Simulation summary

r²SCAN-D4//ωB97X-D3(BJ) predicts that the gas-phase dissociative ionization e⁻ + SiMe4 → SiMe3⁺ + CH3 + 2 e⁻ (remark: not checked against measurements) has a thermochemical threshold energy at 0 K of 9.92 eV.